Calculations on the (010) surface of FeBi$_2$SnO$_6$ (space group P2$_1$/c) (12.0-Å-thick slab) with HSE12s yield a calculated energy gap of 3.3 eV.

Calculations on Li substituting for Fe (15-fold site) in Fe5Si3 (space group P63/mcm) (1 in 20) with HISS yield a near-Fermi-level density of states (DOS, window half-width ≈ 0.4 eV) of 0.194 states/eV per atom, an electron spin polarization in an energy window around E$_F$ of -8.07 %, a total spin moment per cell of 39.15 Bohr magnetons and a max. atomic spin moment m$_s$ of 2.710 Bohr magnetons.

Calculations on Sc4BiTe3 (space group Pmm2) with AM05 yield a calculated energy gap of 0.0 eV.

Calculations on the (11-20) surface of La$_2$PdCuGe$_2$ (space group P-6m2) (4.3-Å-thick slab) with HSE06 (remark: doubtful: it includes the strain energy of another functional's geometry) yield a surface energy σ of 1.2 J/m².

With GGA-PBEsol, we obtain for the (100) surface of plutonium oxychloride (space group P4/nmm) (9.8-Å-thick slab) a surface energy σ of 0.8 J/m².

With SevenNet-l3i5 (machine-learned potential), we obtain for InSnBi (space group P3m1) a volume of 29 A^3/atom.

Calculations on Sn substituting for In (next to 2 In and 10 Sr) in Sr7In3O2 (space group P2/m) (1 in 6) with HSE06 yield a substitution energy E$_{sub}$ of -0.5 eV.

Calculations on the neutral tellurium vacancy (V$_{\mathrm{Te}}$) (site 1 of 3) in In$_8$Te$_3$Se$_2$S$_3$ (space group Cm) (cell size N$_{atoms}$ = 48) with GGA-PBEsol yield a near-Fermi-level density of states (DOS, window half-width ≈ 0.4 eV) of 0.367 states/eV per atom.

Calculations on substitutional aluminum on the silicon site (Al$_{\mathrm{Si}}$) (site 2 of 5) in Ge$_6$Si$_5$C (space group Pmm2) (1 out of 20) with GGA-PBEsol yield a substitution energy E$_{sub}$ of -0.3 eV.

With r2SCAN+rVV10, we obtain for TiNb$_3$MoNi (space group I4/mmm) a near-Fermi-level density of states (DOS, window half-width ≈ 0.4 eV) of 0.914 states/eV per atom.

Calculations on the neutral tellurium vacancy (V$_{\mathrm{Te}}$) (site 4 of 5) in Ge$_2$BiInTe$_5$ (space group P3m1) (cell size N$_{atoms}$ = 36) with rMGGAC yield a near-Fermi-level density of states (DOS, window half-width ≈ 0.4 eV) of 0.228 states/eV per atom.

With HSE06+D3(BJ), we obtain for an atomically thin sheet of titanium dichloride (space group R3m) (1 layer thick) a VBM depth below vacuum of 4.5 eV.

With r²SCAN, we obtain for substitutional strontium on the barium site (Sr$_{\mathrm{Ba}}$) in BaCaZnSe$_3$ (space group Cmcm) (1 out of 6) a lattice parameter a of 4.227 Å, a cell length b of 14.08 Å, a lattice parameter c of 11.05 Å, a mean distance between the dopant and its 6 nearest neighbours of 3.260 Å and a change in average atomic volume of -0.786 %.

With r²SCAN, we obtain for substitutional germanium on the silicon site (Ge$_{\mathrm{Si}}$) in LaRh$_6$Si$_3$Sb (space group P-6m2) (1 out of 9) a substitution energy E$_{sub}$ of 0.5 eV.

With r²SCAN, we obtain for the (100) surface of Fe$_4$Co$_3$ (space group I4/mmm) (5.6-Å-thick slab) a work function Φ of 3.9 eV.

Calculations on the (100) surface of RbNa$_2$NiO$_2$ (space group I4/mmm) (9.3-Å-thick slab) with GGA-PBEsol yield a calculated energy gap of 0.0 eV.

With GGA-PBEsol, we obtain for the (010) surface of rubidium triiodide (space group Pnma) (13.1-Å-thick slab) a VBM depth below vacuum of 5.8 eV.

With LDA, we obtain for Pb substituting for Ru (site 2 of 2) in Ru2Si (space group Pnma) (1 in 16) a near-Fermi-level density of states (DOS, window half-width ≈ 0.4 eV) of 0.758 states/eV per atom.

With r²SCAN, we obtain for the (10-10) surface of Ti$_2$CoGa$_3$ (space group P6$_3$/mmc) (8.7-Å-thick slab) a surface energy σ of 1.6 J/m².

With HSE06, we obtain for the (100) surface of LaSc$_2$Al$_2$ (space group P4/mbm) (8.5-Å-thick slab) a work function Φ of 4.0 eV.

With LDA, we obtain for a neutral Sr vacancy in SrCaSSe (space group R3m) (28-atom cell) (remark: doubtful: the moment doesn't fit the electron count, so bands are partly filled on this k-mesh) a total spin moment per cell of 1.326 Bohr magnetons and a max. atomic spin moment m$_s$ of 0.141 Bohr magnetons.

With r²SCAN, we obtain for a (001) film of Ti5Ru6As (about 13 Å thick (on the ordered crystal's own axes)) a work function Φ of 4.7 eV.

Calculations on the (10-10) surface of RbAgF$_2$ (space group R-3m) (4.7-Å-thick slab) with GGA-PBEsol yield a surface energy σ of 0.3 J/m².

Calculations on Ge5Sb3 (space group Pm-3m) with AM05 (remark: doubtful) yield a near-Fermi-level density of states (DOS, window half-width ≈ 0.4 eV) of 0.485 states/eV per atom.